Computed values

With r²SCAN+rVV10//rev-vdW-DF2, we obtain for the surface step [RuO(Me-amd)]_ads → [RuO]_ads + [Me-amd]_ads on the Ru(10$\bar{1}$5) facet (Me-amd: N,N'-dimethylacetamidinate) (remark: the same calculation in rev-vdW-DF2 missed its lab check; the barrier may be too low, as DFT didn't follow the whole path) an activation barrier relative to the adsorbed reactant of 0.82 eV.
Calculations on C$_{2}$H$_{4}$* dissociation to 2 CH$_{2}$* on Mo(321) with rev-vdW-DF2 (remark: this method missed its lab check) yield an activation barrier relative to the adsorbed reactant of 0.85 eV and a transition-state energy relative to the gas-phase reactant of -0.97 eV.
Calculations on the reaction CH2CH* → CH2* + CH* on Si-terminated C49-TiSi2(021) (axes a < c < b) with optB88-vdW//rev-vdW-DF2 (remark: the same calculation in rev-vdW-DF2 missed its lab check; the barrier may be too low, as DFT didn't follow the whole path) yield an activation barrier relative to the adsorbed reactant of 0.90 eV.
Calculations on RhCl(CO)(a) → RhCl(a) + CO(a) on oxygen-precovered rhodium (111) at 7.9 O nm⁻² (periodic surface cell of 1.01 square nanometres) with r²SCAN+rVV10//rev-vdW-DF2 (remark: the same calculation in rev-vdW-DF2 missed its lab check on clean surfaces' barriers; the layer rearranges into a higher form than its reference, and a lower one may exist; the barrier may be too high, as the path starts above the reactants' lowest state; the search may have missed a lower arrangement of the layer; the slab's lower magnetic state isn't used) yield an activation barrier relative to the adsorbed reactant of 1.09 eV and an activation energy of the reverse reaction from the separately adsorbed products of 0.74 eV.